First-principles data

| crystal | space group | case | method | near-Fermi-level density of states (DOS, window half-width ≈ 0.2 eV) [states/eV per atom] |
|---|---|---|---|---|
| rhombohedral MgYPt4Al2 intermetallic | R-3m | (11-20) slab, 10.7-Å-thick slab | HSE06 | 0.352 |
| Rh4PdAl5 | P4/mmm | (110) surface, 8.3 Å film | PBEsol | 0.472 |
| Zr4CuAs | P4/mcc | (101) surface, 8.3 Å film | PBEsol | 1.101 |
| ScHfAg | Pnma | (010) surface, 9.5 Å film | HSE06 | 0.693 |
| tetragonal La2ScAg intermetallic | P4mm | (110) slab, 20.1-Å-thick slab | PBEsol | 1.341 |
| Ru3CoAl4 intermetallic | - | slab model of the (100) surface, approximately 8 Å thick, {110} in cubic notation | r2SCAN | 0.761 |
| tetragonal SrCu4Sn2 intermetallic | I4/mcm | (101) slab, 14.0-Å-thick slab | rev-vdW-DF2 | 0.363 |
| Zr3Se | I-4 | (100) surface, 11.0 Å film | PBEsol | 1.104 |